Calculated properties

parallel bilayer of GaSe-type AlSe on SnS2 midway between AbC AbbA and AbC BccB stacking, sites lettered from the bottom, anions in capitals, strained to a common lattice; rev-vdW-DF2 (remark: not checked against measurements; sensitive to the choice of valence shells); energy relative to AbC AbbA stacking: 17.76 meV per unit cell; interlayer spacing between the facing atomic planes: 3.211 Å
bilayer of GaSe-type Ga2SeTe (Se-Ga-Ga-Te from the bottom) on ZrSe2 in AbC BccB stacking, sites lettered from the bottom, anions in capitals, strained to a common lattice; rev-vdW-DF2 (remark: not checked against measurements; rough, as the gap is nearly or fully closed; sensitive to the choice of valence shells); energy relative to AbC AbbA stacking: 24.70 meV per unit cell; interlayer spacing between the facing atomic planes: 3.190 Å
parallel bilayer of GaSe-type AlS on PtS2 in AbC CaaC stacking, sites lettered from the bottom, anions in capitals, strained to a common lattice; LDA (remark: not checked against measurements); energy relative to AbC AbbA stacking: 62.38 meV per unit cell; interlayer spacing between the facing atomic planes: 3.655 Å; electrostatic potential step (vacuum above minus below): 76.5 mV
bilayer of GaSe-type GaInS2 (S-Ga-In-S from the bottom) on ZrS2 midway between AbC AbbA and AbC BccB stacking, sites lettered from the bottom, anions in capitals, strained to a common lattice; HSE06-D3(BJ) on r2SCAN+rVV10 geometries (remark: not checked against measurements; sensitive to the layer spacing, which this method didn't relax); energy relative to AbC AbbA stacking: 31.20 meV per unit cell
bilayer of GaSe-type GaInS2 (S-Ga-In-S from the bottom) on SnSe2 in AbC BccB stacking, sites lettered from the bottom, anions in capitals, strained to a common lattice; r2SCAN+rVV10 (remark: not checked against measurements); energy relative to AbC AbbA stacking: 1.62 meV per unit cell; interlayer spacing between the facing atomic planes: 3.175 Å; electrostatic potential step (vacuum above minus below): -319.1 mV; interlayer shear mode of rigid layers: 14.4 cm-1; interlayer breathing mode of rigid layers: 27.2 cm-1; electron transfer from the lower layer to the upper: -0.99 ×10¹² cm⁻²
bilayer of GaSe-type Ga2SSe (S-Ga-Ga-Se from the bottom) on HfS2 midway between AbC AbbA and AbC BccB stacking, sites lettered from the bottom, anions in capitals, strained to a common lattice; r2SCAN+rVV10 (remark: not checked against measurements); energy relative to AbC AbbA stacking: 18.69 meV per unit cell; interlayer spacing between the facing atomic planes: 3.227 Å; electrostatic potential step (vacuum above minus below): 241.2 mV